Simulation summary

B2 MgAg in Pm-3m, at 5 GPa by DFT (r2SCAN) => resistivity at 300 K 3 μΩ cm [expt.: MgAg (Pm-3m) at ambient pressure: resistivity 4.873 μΩ cm]
tetragonal NiAgCu2 in I4/mmm, #139 by PET-OMat-S (machine-learned potential) (remark: without LO-TO splitting) => highest zone-center phonon frequency 234 cm⁻¹